Computed values

According to B3LYP-D4/C-PCM with no outer waters, [Ge(C9H6NO)(OH)5]²⁻ dissolved in water (octahedral, singlet, ligand bound by 1 phenolic O; ligand, in any protonation state: 8-hydroxyquinolinate) has a bond distance between Ge and the ligand's phenolic O of 2.016 Å, a shortest Ge–O(hydroxide) distance of 1.890 Å and a maximum Ge–OH bond distance of 1.921 Å.
According to RPBE on rescaled r2SCAN geometries, a free-standing 0.95 nm diameter [0001] nanowire of VSi2 (P6222) (36 atoms per repeat, as V12Si24) (remark: not checked against measurements) has an energy ΔE above the bulk crystalline phase (T = 0 K) of 0.643 eV/atom and an energy relative to bulk, normalised to the nominal surface area (T = 0 K) of 1.92 J m⁻².
According to LAK on r2SCAN geometries, an H atom (neighbours Zn at 1.68 Å (which has 3 O), Zn at 1.73 Å (3 O); nearest O at 2.53 and 2.75 Å) at an O vacancy holding one H (charge -1; as H on metal; the missing O was bonded to 4 Zn; nearest metals Zn at 1.6 Å, Zn at 1.7 Å, Zn at 1.7 Å, Zn at 2.2 Å and Zn at 3.5 Å) in non-crystalline Ga-Zn oxide of metal composition Ga:Zn = 1:5 (remark: such values missed their lab check, which had only other elements; a learned potential made the glass; metals trap two of the electrons, and in HSE06 such forms are almost never as stable as charge +1) has a quadrupolar coupling C_Q(²H) of -0.040 MHz and a quadrupolar asymmetry of 0.63.
At the LC-ωPBE-D3(BJ)/SMD//B3LYP-D4 level, H3PO4-facilitated water attack on cluster-modeled SiO2 (Si(OSiH3)F2-OSiH3) with Si-O bond rupture in an aqueous medium (associative pathway, 3 additional explicit waters, etchant concentration 1 mol/L) (remark: this method missed its lab check) shows a free energy of the Si–O bond-breaking transition state TS4 relative to the isolated reactants at 25 °C of 56.4 kJ/mol.
At the r2SCAN on HSE06 geometries level, Ga on Al's site next to Mg on Al's site in alpha-Al2O3 (R-3c) (charge +2, spin 3/2, about C1 symmetry, nucleus: Mg with 6 O at 1.89 to 2.22 Å, part of the defect, 3.25 Å from the atom with the most spin) (remark: the isotropic part lacks core polarization) shows a ²⁵Mg isotropic hyperfine coupling constant of -0.06 MHz and an axial component b of the ²⁵Mg hyperfine tensor (A∥ = A_iso + 2b) of -0.07 MHz.
At the r2SCAN+rVV10 level, the etch step ClF3(g) → ClF (on 1 N) + 2 F (each on 1 Ga) (ClF3 breaking its Cl-F bond) on bare GaN(10-10) (0.99 nm² cell) (remark: not checked against measurements; no saddle was found; the path was followed in a higher electronic state) shows an activation energy barrier with the start of the path taken as zero of 0.00 eV.
At the r2SCAN-D4/SMD//B3LYP-D4 with 12 explicit outer waters level, the ligand exchange [Zn(H2O)6]²⁺ + C6H8N3O2⁻ ⇄ [Zn(C6H8N3O2)(H2O)3]⁺ + 3 H2O in aqueous medium (ligand, in any protonation state: L-histidinate) (remark: the same calculation in ωB97M-V/SMD missed its lab check; the method's mean absolute error on like measurements is 2.9 log units) shows a log10 of the association constant at 25 °C of 10.4.
At the r2SCAN meta-GGA level, an O atom (bonded to 3 In and 1 Zn; 3.88 Å from the defect) at an O vacancy holding one H (charge -1; as H on metal; the missing O was bonded to 3 In and 1 Zn; nearest metals In at 1.8 Å, In at 2.1 Å, Zn at 2.2 Å, In at 2.3 Å and Ga at 3.2 Å) in amorphous 2:1:1 indium-gallium-zinc oxide (remark: such values missed their lab check; a learned potential made the glass; it may ionize in a larger cell; metals trap two of the electrons, and in HSE06 such forms are almost never as stable as charge +1) shows a ¹⁷O quadrupole coupling C_Q (eQV_zz/h) of 3.38 MHz and a quadrupolar asymmetry of 0.14.
According to HSE06 on r2SCAN geometries, an O atom (bonded to 3 Ga; 2.72 Å from the defect) at an O vacancy (charge 0; the missing O was bonded to 3 Ga; nearest metals Ga at 1.4 Å, Ga at 1.8 Å, Ga at 2.2 Å, Ga at 2.8 Å and Ga at 3.0 Å) in non-crystalline Ga2O3 (remark: such values missed their lab check; a learned potential made the glass) has a ¹⁷O quadrupole coupling C_Q (eQV_zz/h) of 5.23 MHz.
At the DFT-LDA level, polar Pca2₁ ZrO2 containing Ga on 6.25% of cation sites together with compensating O-site vacancies on 1.56% of O sites (film constrained in plane to the (111) net of the polar phase, biaxially strained by +2%, own lowest-energy orientation, alloy modeled by one Zr30Ga2O63 SQS) (remark: not checked against measurements) shows an energy difference from the polar Pca2_1 film, E − E_film(Pca2_1) of 0.0 meV per formula unit.
According to HSE06 hybrid DFT, interstitial O near the a-HfO2/a-In3GaZn2O8 interface (4.3 Å inside amorphous In3GaZn2O8 from interface 2, 1×In + 2×O bonding in charge state +2, 3×In + 1×Zn in charge state -2) (remark: one site in one model; the glass itself may hold the carrier; includes a wider rearrangement of the stack; not converged with the cell's size; this method missed its lab check) has a (0/-2) charge transition level above the VBM of amorphous In3GaZn2O8 of 1.34 eV, a CTL (0/-2) depth below the a-In3GaZn2O8 CBM of 0.92 eV, a (0/-2) charge transition level above the VBM of amorphous HfO2 of 1.48 eV and a CTL (0/-2) depth below the a-HfO2 CBM of 4.07 eV.
At the transition-state theory on RPBE//r2SCAN+rVV10 level, the reaction Sn (adatom) + Si (top layer) → Sn (top layer) + Si (adatom) (an adatom's exchange into the top layer) on clean Si0.5Ge0.5(001)-(2×1) strained to Si (−2.0%) (in-plane supercell area 2.36 nm²) (remark: not checked against measurements; a structure isn't fully relaxed; one random arrangement of the alloy) shows a log₁₀ of the first-order rate constant for barrier crossing at 400 °C, in s⁻¹ of 1.4, a log₁₀ of the first-order rate constant for barrier crossing at 600 °C, in s⁻¹ of 4.0, a log₁₀ of the first-order rate constant for barrier crossing at 800 °C, in s⁻¹ of 5.6 and a log₁₀ of the first-order rate constant for barrier crossing at 1000 °C, in s⁻¹ of 6.8.
According to r2SCAN on HSE06 geometries, La on Hf's site next to Lu on Hf's site in monoclinic HfO2 (P21/c) (charge -1, spin 1/2, about C1 symmetry) (remark: this charge is never the stable one) has a combined contribution of all hafnium atoms to the net spin magnetisation of -0.01 electrons, a combined contribution of all lanthanum atoms to the net spin magnetisation of 0.03 electrons, a combined contribution of all lutetium atoms to the net spin magnetisation of 0.00 electrons and a combined contribution of all oxygen atoms to the net spin magnetisation of 0.98 electrons.
At the ωB97M(2) with measured sublimation enthalpies and rev-vdW-DF2's formation energy of the solid level, the reaction Co(EtCp)2(g) + 2 SiH3N(CH3)2(g) → CoSi2(s) + 2 cyclo[C(CCH2)CHCHCHCH](g) + 2 CH3NCH2(g) + 7 H2(g) (remark: the same calculation in ωB97M-V missed its lab check) shows a ΔH_rxn(298 K) of 8.10 eV.
According to transition-state theory on r2SCAN+rVV10, the reaction WF6 → WF5* + F* (dissociative adsorption) on bare Ir(111) facet (in-plane supercell area 1.02 nm²) (remark: this method missed its lab check on barriers; the saddle may be that of another motion) has a log10 of the gas-surface reaction rate in s⁻¹ per free site at a reactant gas pressure of 1 Torr and 100 °C of -0.5, a log10 of the gas-surface reaction rate in s⁻¹ per free site at a reactant gas pressure of 1 Torr and 200 °C of -0.1, a log10 of the gas-surface reaction rate in s⁻¹ per free site at a reactant gas pressure of 1 Torr and 300 °C of 0.1, a log10 of the gas-surface reaction rate in s⁻¹ per free site at a reactant gas pressure of 1 Torr and 400 °C of 0.4, a common logarithm of the rate constant in s⁻¹ for the adsorbed reactant to cross the barrier at 100 °C of 4.7 and a common logarithm of the rate constant in s⁻¹ for the adsorbed reactant to cross the barrier at 200 °C of 6.1.
According to DD-RSH-CAM, a substitutional erbium impurity at the beryllium site in α-beryllium oxide (remark: the carriers may be the host's own; this method missed its lab check on levels) has a luminescence band width at 300 K for capture of a hole by the defect with charge 0 of 0.84 eV.
At the PBE0-D3(BJ)//ωB97X-D3(BJ) level, the gas-phase ligand exchange between Ta(N(CH3)2)5 and SiH2Cl2 yielding Ta(N(CH3)2)4(SiHCl2) and HN(CH3)2 (remark: not checked against measurements) shows a heat of reaction ΔH at 298 K of 29.3 kJ/mol.
According to r2SCAN meta-GGA, an O atom (bonded to 1 In and 3 Zn; to 1 In and 2 Zn without the defect; 3.00 Å from the defect) at an O vacancy holding two H (charge 0; as two H on metals; the missing O was bonded to 1 Ga and 3 Zn; nearest metals Zn at 1.9 Å, Zn at 2.0 Å, Zn at 2.5 Å, Ga at 3.2 Å and Zn at 3.3 Å) in amorphous 2:1:3 indium-gallium-zinc oxide (remark: not checked against measurements; a learned potential made the glass; with the core hole its sign may differ) has an initial-state O 1s core-level binding energy shift relative to the O average in the defect-free film of 0.01 eV and an O 1s binding energy shift in the initial-state approximation, relative to the same atom without the defect of 0.20 eV.
At the r2SCAN+rVV10 level, antipolar Pbca-ZrO2 with 6.25% of the host cations replaced by barium and 6.25% by tungsten (0 GPa, Zr28Ba2W2O64 quasirandom supercell, single configuration) shows a CN_eff(O) of 3.2 and a mean bond distance of O to its bonded neighbours of 2.131 Å.
According to r2SCAN meta-GGA, Cr impurity in IrO2 (iridium oxide) (P4_2/mnm, no. 136) (chemical-potential range limited by precipitation of the pure elements or by vacancies forming spontaneously, without other compounds as competing phases) (remark: this method missed its lab check) has an Ir-rich equilibrium activation enthalpy of diffusion via V_Ir, with its most stable site as the zero of energy of 8.65 eV and an O-rich equilibrium activation enthalpy of diffusion via V_Ir, with its most stable site as the zero of energy of 5.79 eV.
According to transition-state theory with Eckart tunneling on ωB97M-V//ωB97X-D3(BJ), Sn(CH3)3I + HI → Sn(CH3)2I2 + CH4 (gas-phase protonolysis) (remark: this method missed its lab check on rates) has a log₁₀ of the second-order rate constant (cm³ molecule⁻¹ s⁻¹) in the infinite-pressure limit at 100 °C of -25.9, a log₁₀ of the second-order rate constant (cm³ molecule⁻¹ s⁻¹) in the infinite-pressure limit at 200 °C of -23.4, a log₁₀ of the second-order rate constant (cm³ molecule⁻¹ s⁻¹) in the infinite-pressure limit at 300 °C of -21.7 and a log₁₀ of the second-order rate constant (cm³ molecule⁻¹ s⁻¹) in the infinite-pressure limit at 400 °C of -20.5.
At the r2SCAN meta-GGA level, an O atom (bonded to 4 In at 2.10 to 2.27 Å) in amorphous In2O3 (defect-free, quenched sample 5) (remark: such values missed their lab check; a learned potential made the glass) shows a ¹⁷O quadrupole coupling C_Q (eQV_zz/h) of 2.83 MHz and a quadrupolar asymmetry of 0.47.
At the r2SCAN + T-matrix and Boltzmann transport level, a substitutional tantalum impurity at the gallium site in ZnInGaO4 (indium gallium zinc oxide) (R3m, no. 160) (ordered model, q = +2, n_def = 1×10²⁰ cm⁻³, without phonon-carrier scattering) (remark: this method missed its lab check on dopants that give free carriers; the real, disordered material conducts heat much less well) shows an average phonon-defect scattering rate at 1.5 THz due to the mass difference only of 1.9 ns⁻¹.
According to transition-state theory with Eckart tunneling on CCSD(T)//ωB97X-D3(BJ), SiBr3OH + H2O → SiBr2(OH)2 + HBr (gas-phase protonolysis) (remark: the same calculation in ωB97M-V missed its lab check on rates; part of the path wasn't followed, so the barrier may be higher; its basis overbinds saddles with such heavy atoms, so the barrier is probably too low) has a log₁₀ of the second-order rate constant (cm³ molecule⁻¹ s⁻¹) in the infinite-pressure limit at 100 °C of -23.5, a log₁₀ of the second-order rate constant (cm³ molecule⁻¹ s⁻¹) in the infinite-pressure limit at 200 °C of -21.6, a log₁₀ of the second-order rate constant (cm³ molecule⁻¹ s⁻¹) in the infinite-pressure limit at 300 °C of -20.3 and a log₁₀ of the second-order rate constant (cm³ molecule⁻¹ s⁻¹) in the infinite-pressure limit at 400 °C of -19.3.
According to PBE0-D3(BJ)//ωB97X-D3(BJ), the gas-phase dissociative ionization e⁻ + AsH2(SMe) → AsH2 + SMe⁺ (rearranged) + 2 e⁻ (remark: not checked against measurements) has a thermodynamic energy threshold E_thr at 0 K of 10.45 eV.
At the PBEsol ΔSCF on r2SCAN+rVV10 geometries level, a Cl atom (bonded to 2 Zr of the surface) of reacted SOCl2 (split into ClOS (on O and Zr) and Cl (on Zr)) on bare m-ZrO2(-111) surface (surface concentration Γ = 0.75 nm⁻²) (remark: not checked against measurements; other products may be lower) shows a Cl 2p3/2 XPS chemical shift referenced to the Cl atom bonded to S in the free SOCl2 molecule of -3.02 eV.
At the ωB97M-V//r2SCAN+rVV10 level, the reaction Sc(py)2* + 3 F* → Sc vacancy + ScF3(py)2(g) (py = pyridine) at a top Sc atom (originally bonded to 6 F) on ScF3(100) at its sixfold site (1.62 nm² cell) (remark: not checked against measurements; a state may be metastable; includes a rearrangement of the surface; the vacancy's form may be peculiar to r2SCAN+rVV10) shows an E_des of the etch product of 4.67 eV.
According to r2SCAN meta-GGA, an Sn atom occupying an Ta site in amorphous Ta39Al14N47 (average over sites) (remark: not checked against measurements; a learned potential made the glass) has an E_sub with μ_Sn and μ_Ta set to the bulk elements of 3.06 eV.
At the ωB97M-V//ωB97X-D3(BJ) level, the gas-phase insertion MoH2(EtCp)2 + SiH2 → MoH(EtCp)2(SiH3) (remark: this method missed its lab check on activation energies) shows a H(TS) − ΣH(isolated starting reactants) at 298 K for step 1 of 2 on the singlet path of -96.8 kJ/mol.
At the r2SCAN+rVV10 level, initially bare Mo(100), after adsorbing 20.2 H per nm² (0.79 nm² cell) (remark: r2SCAN+rVV10's magnetism here may be an artefact) shows a number of severed backbonds in the slab cell of 0.
At the HSE06 on r2SCAN geometries level, an O atom (bonded to 1 In and 2 Zn at 1.90 to 2.19 Å) in non-crystalline In-Zn oxide of metal composition In:Zn = 2:1 (sample 7, generated by quenching, no defect introduced) (remark: such values missed their lab check; a learned potential made the glass) shows a ¹⁷O quadrupole coupling C_Q (eQV_zz/h) of -2.23 MHz.
At the G0W0@ωB97X-D3(BJ)//ωB97X-D3(BJ) level, gaseous Ru(dmae) (name: (2-dimethylaminoethoxo)ruthenium) (remark: not checked against measurements; a ground state's spin is unsure) shows a binding energy of occupied level 13, counted from the highest, with levels of like energy grouped of 13.6 eV, a binding energy of occupied level 14, counted from the highest, with levels of like energy grouped of 14.5 eV, a binding energy of occupied level 15, counted from the highest, with levels of like energy grouped of 15.1 eV, a binding energy of occupied level 16, counted from the highest, with levels of like energy grouped of 16.1 eV, a binding energy of occupied level 17, counted from the highest, with levels of like energy grouped of 16.8 eV and a binding energy of occupied level 18, counted from the highest, with levels of like energy grouped of 19.2 eV.